Calculated properties

Task: estimate the hybrid DFT (HSE06) result for C-site F (F_C) in 4H-SiC (4H polytype, hexagonal (h) C site, charge -1, F relaxed off the site) (remark: from a small supercell, whose images affect the defect strongly).
Answer: fluorine–silicon separation for the 4th closest Si in the combined coordination environment of F and its unrelaxed site 2.51 Å and longitudinal spring constant between fluorine and its 4th nearest silicon atom among the neighbors of its relaxed and initial positions 1.4 eV/Å²

Task: estimate the r2SCAN+rVV10 result for a single Cu adatom at a close-packed step, with Zn in every second site of its edge, of Cu(100) (remark: this method missed its lab check on metal adatoms; the added element's arrangement is assumed).
Answer: E_ads at the step foot (vs. free atom, negative = bound) -3.846 eV

Task: estimate the optB88-vdW//r2SCAN+rVV10 result for the reaction O-[C3H9Si]* + Hf(OtBu)4 → O-Hf(OtBu)3* + [C3H9Si]OtBu (Hf(OtBu)4 = tetrakis(tert-butoxo)hafnium) at a full inhibitor layer of (dimethylamino)trimethylsilane (bound by SiMe3(NMe2) + H* → SiC3H9* + C2H7N; 2.5 per nm²), less one molecule per cell, on amorphous HfO2 with 6.7 OH/nm² (1.19 nm² cell) (remark: not checked against measurements; an unconfirmed saddle; crowded by its periodic images; one patch of a glass that a learned potential made).
Answer: activation barrier from the adsorbed state 1.96 eV

Q: What does r2SCAN+rVV10 give for the reaction O(surface) + Br2(g) → 2 Br(surface) + 1/2 O2(g) on originally bare (0001) face of alpha-Al2O3 with 2.9 oxygen atoms removed per square nanometer and 2 Br put in place of each (1.37 nm² cell) (remark: not checked against measurements; a rebuilt layer, which a real surface needn't reach)?
A: The mean reaction energy between zero coverage and this coverage is -0.13 eV.

Q: What does harmonic transition-state theory on r2SCAN+rVV10//rev-vdW-DF2 give for the reaction AlH3* → AlH2* + H* on Al-terminated γ-TiAl(110) (remark: the same calculation in rev-vdW-DF2 missed its lab check on barriers; the slab's lower magnetic state isn't used)?
A: The decadic logarithm of the forward rate coefficient in s⁻¹ at 200 °C is 12.6, the decadic logarithm of the forward rate coefficient in s⁻¹ at 300 °C is 12.6, the decadic logarithm of the forward rate coefficient in s⁻¹ at 400 °C is 12.6, the log10 of the reverse rate coefficient in s⁻¹ per surface site at 300 °C, for unit coverages of the reacting species is 8.6 and the common logarithm of the reaction probability per molecule striking the surface from the gas at 300 °C is 0.0.

Q: What does r2SCAN+rVV10 give for Si DB with N_2O backbonding near the Si4O5N2/Si(001) interface (1.9 Å into the amorphous Si4O5N2 from interface 1, total charge 0, reaction: Si• + HCl → Si-Cl + H) (remark: one path at one site in one model; an end point may not be fully relaxed; not checked against measurements)?
A: The forward reaction barrier is 0.85 eV, the activation energy for the reverse reaction, Ea,r is 0.52 eV and the reaction energy ΔEr (EFS − EIS) is 0.33 eV.

Task: estimate the optB88-vdW//rev-vdW-DF2 result for the reaction SiCl2N(CH3)2* → SiClN(CH3)2* + Cl* on Co/Si-terminated CoSi(100) (remark: not checked against measurements).
Answer: reaction energy with each species adsorbed separately 0.37 eV

Q: What does rev-vdW-DF2 on r2SCAN+rVV10 geometries give for the reaction P-O + HF → P-F + H-O of one molecule with one P-O bond in P-doped silica glass (PSG, atomic P/Si = 1/8, Si32P4O74 supercell) (at one 1.58 Å bond picked for a low transition state, with the attacked P bonded to 4 O, and the leaving O to 2 P at an angle of 132° to the bond) (remark: not checked against measurements; the glass is a bond-switching model; other bonds change too; the molecule is no longer intact at the start)?
A: The reactant complex energy with respect to the isolated molecule and the empty glass is -0.32 eV.

Task: estimate the DFT (r2SCAN) result for one N atom replacing one O atom in a-InGaZnO4 cooled at a rate of 3 K ps⁻¹ (charge +1, as N bonded to an O, with O bonded to Ga at 1.94 Å, In at 2.36 Å, and N bonded to Ga at 1.92 Å, Zn at 2.18 Å, In at 2.28 Å) (remark: a learned potential made the glass).
Answer: O–N bond distance 1.518 Å, harmonic frequency of the defect's highest localized mode with the host clamped 794 cm-1, QTAIM charge of that O atom -0.89 e and QTAIM charge of that N atom -0.89 e

Q: What does DD-PBE0 on HSE06 geometries give for the complex formed by O-site C and an interstitial H atom (C_O–H_i) in quartz (SiO2) [P3_221, No. 154] (charge 0, spin 1/2, about C1 symmetry, nucleus: Si with 3 O at 1.61 to 1.62 Å and 1 C at 1.80 Å, 1.8 Å from the atom with the most spin, mean of 2 alike)?
A: The Voronoi spin population of the atom is 0.019 electrons.

Q: What does ωB97M-V/C-PCM//B3LYP-D4 give for the aqueous cleavage of the Si-H bond of Si(SiH3)3-H (a cluster model of silicon) by F⁻ with NH4⁺ (3 further explicit waters, etchant at 1 mol/L, its parts already together, associative path) (remark: this method missed its lab check)?
A: The Δ‡G at 25 °C (greatest increase from the reactants or any preceding local minimum) is 104.6 kJ/mol and the log10 of the pseudo-first-order Eyring rate constant per bond in s⁻¹ at 25 °C and 1 mol/L preassociated etchant is -5.5.

Q: What does harmonic transition-state theory on rev-vdW-DF2 give for the reaction Ru(C6H6)(tmm)* → Ru(CH2C(CH)CH2)(C6H6)* + H* on Ru(0001) precovered with 12.6 O per nm² (1.59 nm² cell, tmm: trimethylenemethane) (remark: this method missed its lab check on clean surfaces' barriers; the barrier may be too low, as DFT didn't follow the whole path)?
A: The log10 of the reverse rate coefficient in s⁻¹ per surface site at 300 °C, for unit coverages of the reacting species is 6.3.

Task: estimate the PBEsol on HSE06 geometries result for the complex formed by Au at a substitutional site and an interstitial H atom (Au_Si–H_i) in diamond cubic Si (charge +1, spin 1/2, about C1 symmetry, nucleus: Au with 1 H at 1.73 Å and 4 Si at 2.36 to 2.60 Å, part of the defect, 2.49 Å from the atom with the most spin).
Answer: Voronoi spin population of the atom 0.119 electrons

Task: estimate the RPBE result for the Σ5 (210)[001] symmetric tilt grain boundary in fcc Al (pulled along its normal at 0 K with the lateral lattice held, 32-site bicrystal 4.0 Å across at its narrowest with boundaries 15 Å apart, 450 eV cutoff, strain counted from the clean bicrystal's length, tension positive) (remark: not fully relaxed).
Answer: normal traction at 24% strain 6.2 GPa

Task: estimate the r2SCAN+rVV10 result for Ti:Hf0.5Zr0.5O2 in the antipolar Pbca phase, 6.25 cation% Ti (clamped to the polar phase's (111) plane at -3% biaxial strain, in its own lowest orientation, one quasi-random Hf15Zr15Ti2O64 cell).
Answer: V/N_cation 31.90 Å3 and half the trace of the in-plane stress tensor (tensile positive) -12.5 GPa

Q: What does ωB97X-D3(BJ) give for gaseous TeOCl⁻ (singlet, anion of: chlorooxotellurium) (remark: a ground state's spin is unsure)?
A: The energy of zero-point vibrations is 0.077 eV.

Q: What does r2SCAN+rVV10 give for antipolar HfO2 (orthorhombic, Pbca, No. 61) with cation-site occupancies of 6.25% Al and 6.25% Y and a compensating O-site vacancy fraction of 3.12% (stress-free, one quasi-random Hf28Al2Y2O62 cell)?
A: The mean atomic charge of Al from Bader analysis is 2.60 e, the mean atomic charge of Hf from Bader analysis is 2.72 e, the mean atomic charge of Y from Bader analysis is 2.25 e and the mean atomic charge of O from Bader analysis is -1.39 e.

Q: What does scalar-relativistic r2SCAN give for an isolated pair of neutral Sc and Os atoms (lowest electronic state found, the interaction energy over the bare nuclei's repulsion) (remark: not checked against measurements; lacks spin-orbit coupling, which matters here)?
A: The screening function at an interatomic distance of 1 Å is 0.00565, the screening function at an interatomic distance of 1.1 Å is 0.00368, the screening function at an interatomic distance of 1.2 Å is 0.00232, the screening function at an interatomic distance of 1.3 Å is 0.00137, the screening function at an interatomic distance of 1.4 Å is 0.000715 and the screening function at an interatomic distance of 1.5 Å is 0.000283.

Q: What does r2SCAN + a Boltzmann size-effect model give for α-Rh2As (averaged over orientations, single crystal with fully diffuse surfaces) (remark: not checked against measurements; its bulk resistivity comes from a calculation that missed its lab check)?
A: The resistivity at 295 K for a film thickness of 5 nm is 13.2 μΩ·cm, the resistivity at 295 K for a film thickness of 10 nm is 9.13 μΩ·cm, the resistivity at 295 K for a film thickness of 20 nm is 6.84 μΩ·cm and the resistivity at 295 K for a film thickness of 50 nm is 5.35 μΩ·cm.

Task: estimate the scalar-relativistic ωB97M-V result for a neutral Ni atom interacting with a neutral I atom in vacuum (lowest electronic state found, spin-unrestricted) (remark: unlike r2SCAN's).
Answer: net unpaired electron count at an internuclear distance of 0.35 Å 3

Task: estimate the PBE0-D3(BJ)/SMD//B3LYP-D4 result for the cleavage of the Si-N bond in SiH3-NHSiH3 (a model cluster for hydrogen-rich silicon nitride or polysilazane) by aqueous HF (3 further explicit waters, etchant at 1 mol/L, associative path) (remark: this method missed its lab check; the change with temperature is unreliable; ωB97M-V's Si-N barriers are far below those from measured etch rates).
Answer: log10 of the reaction rate per bond in 1/s from the Eyring equation at 80 °C with 1 M etchant 2.8

Q: What does ωB97M-V//ωB97X-D3(BJ) give for gaseous P(NMe2)3 (name: tris(dimethylamino)phosphine) (remark: not checked against measurements)?
A: The IE_v is 7.56 eV and the adiabatic ionisation energy is 6.80 eV.

Q: What does HSE06 on r2SCAN+rVV10 geometries give for antipolar Pbca ZrO2 co-doped with 6.25% Y on the cation sublattice and 3.12% F on the anion sublattice (stress-free, one quasi-random Zr30Y2O62F2 cell) (remark: not checked against measurements)?
A: The calculated bandgap energy (counting any defect levels) is 5.5 eV.

Q: What does r2SCAN+rVV10 give for TiN(111), with a full layer of O in the places of the next N, after adsorbing 12.9 Cl per nm² (0.93 nm² cell) (remark: a rebuilt layer, which a real surface needn't reach)?
A: The average Bader atomic charge before the modification, for lifted surface Ti bonded to 1 of the added Cl is 2.09 e, the mean Bader charge after the modification, lifted surface Ti bonded to 1 Cl of the added atoms is 2.25 e, the d_avg of uncleaved titanium–oxygen back bonds before the surface is modified (surface Ti subsequently raised and coordinated by 1 added Cl) is 1.957 Å and the average post-modification Ti–O bond distance over the unbroken backbonds of lifted surface Ti coordinated to 1 added Cl is 1.919 Å.

Task: estimate the DFT (r2SCAN) result for polar orthorhombic (Pca21) HfO2 with Al on 3.12% of the cation sites, Sc on 3.12% of the cation sites and compensating vacancies on 1.56% of the O sites (stress-free, one quasi-random Hf30AlScO63 cell, uniform polarization reversal through the tetragonal structure) (remark: the same calculation in r2SCAN+rVV10 missed its lab check; real films switch at far lower fields).
Answer: homogeneous-switching coercive field from the path's steepest slope, forward 21.4 MV/cm and intrinsic coercive field from max. dE/dP along the path, backward switching 12.0 MV/cm

Q: What does r2SCAN+rVV10 with HSE06 band edges give for Al-site Cu (Cu_Al) in ordered In0.75Al0.25As [P-43m, No. 215] (an ordered alloy) (remark: spin-orbit coupling matters here, and is left out; less sure for a partly filled d or f shell; this method missed its lab check)?
A: The (-/0) CTL above the VBM is 0.21 eV, the (-/0) CTL below the CBM is 0.83 eV, the (2-/-) CTL above the VBM is 0.71 eV and the (2-/-) CTL below the CBM is 0.32 eV.

Q: What does DFT (PBEsol) give for rutile-phase TiO2 ((100) film clamped to the lattice of IrO2, space group Pnn2) (remark: not checked against measurements)?
A: The strain energy E_strain relative to the zero-stress cell is 126.6 meV per formula unit, the mean of the two in-plane principal stresses (tension taken as positive) is 6.4 GPa, the in-plane epitaxial strain applied through basal lattice constant a (positive for tension) is -2.63 % and the strain applied to the film plane via the c lattice parameter (tension positive) is 7.32 %.

Q: What does r2SCAN+rVV10 give for Ni6 cluster on W(110) (lowest heaped or upright form)?
A: The smallest Ni-Ni separation within the cluster is 2.27 Å, the shortest interatomic distance to W in the surface is 2.35 Å, the qB(cluster) is -1.67 e, the cluster net spin magnetic moment from Hirshfeld analysis is 1.0 μB and the adhesion energy of the cluster to the support, without cluster relaxation energy (positive = attractive) is 16.57 eV.

Task: estimate the rev-vdW-DF2 result for CH2CHCHCHO adsorbed on the Rh(211) surface.
Answer: net charge of the adsorbed species by Bader analysis -0.39 e, ΔΦ (after minus before adsorption) at one adsorbate per 1.07 nm² -0.31 eV and highest adsorbate normal-mode frequency (harmonic approximation) 3088 cm-1

Task: estimate the PBE0-D3(BJ)//ωB97X-D3(BJ) result for the gas-phase dissociative electron attachment e⁻ + SiMe(NH2)3 → SiMe(NH2)2 + NH2⁻ (remark: not checked against measurements).
Answer: thermodynamic threshold (T = 0 K) 4.02 eV

Task: estimate the rev-vdW-DF2 on r2SCAN+rVV10 geometries result for Nb single atom on defective free-standing 1H-WS2 monolayer with one missing W atom (remark: the same calculation in r2SCAN+rVV10 missed its lab check).
Answer: binding energy at the most stable site, relative to the free atom (positive = bound) 14.37 eV and energy of the most strongly bound site measured from the adatom state on the pristine sheet -11.95 eV

Q: What does ωB97M-V//ωB97X-D3(BJ) give for the gas-phase dissociative ionization e⁻ + AlH(CF3) → AlH⁺ + CF3 + 2 e⁻ (remark: not checked against measurements)?
A: The thermodynamic threshold (T = 0 K) is 10.01 eV.